## disordered RuO2 layer with 3.8 OH per nm² on Ru(0001), modelling ruthenium's native oxide, vs. non-crystalline SiO2 with 4.1 OH per nm², initial uptake of tricarbonyl(1,3-cyclohexadiene)ruthenium with no inhibitor, precursor at 10 Pa
transition-state theory on r²SCAN+rVV10 (no better than guessing on published processes) results
remark: this method missed its lab check on sticking probabilities; first steps on ideal surfaces, not a film's selectivity; one patch of a glass that a learned potential made; the limits are for a further step that takes 1 s or no time; the slab has a lower form; this approach missed its lab check on selectivity; uptake on SiO2 may be too low
lower-bound estimate of the decadic logarithm of the uptake-rate ratio of oxidised Ru to SiO2 at 150 °C: 2.8
lower-bound estimate of the decadic logarithm of the uptake-rate ratio of oxidised Ru to SiO2 at 250 °C: 1.8
lower-bound estimate of the decadic logarithm of the uptake-rate ratio of oxidised Ru to SiO2 at 350 °C: 1.5
upper limit of lg(R_Ru,ox/R_SiO2) at T = 150 °C: 12.3
upper limit of lg(R_Ru,ox/R_SiO2) at T = 250 °C: 12.7
upper limit of lg(R_Ru,ox/R_SiO2) at T = 350 °C: 10.5